DFT results

formula, space group, case, theory, result
KTlTeSe4, Cm, -, HSE06 hybrid DFT, computed Eg^dir 1.550 eV
Ba1 Ca2 O3, Immm, cell parameters taken from BaSr₂O₃, GGA-PBEsol, computed Eg^dir 2.438 eV
silver diphosphide, P2₁/c, "biaxial ε∥ = -1%, (100) plane", GW (G₀W₀@r2SCAN), computed Eg^dir 1.107 eV
AuCuIn2Se4, I-4, -, HISS+SOC, computed Eg^dir 0.788 eV; orientationally averaged effective hole mass (harmonic average) 0.176 m_0
ZnGeS3, R-3, -, DD-r2SCANH, computed Eg^dir 2.328 eV
RbLiZnSe2, I-4m2, -, HSE06 hybrid DFT, computed Eg^dir 2.937 eV
Al2GaB2P5, Cm, "+4.5% uniaxial strain along [010], other dimensions held", DSH, computed Eg^dir 1.617 eV
Be1 Se2 Zn1, P4̄m2, -, GGA-PBEsol, computed Eg^dir 2.362 eV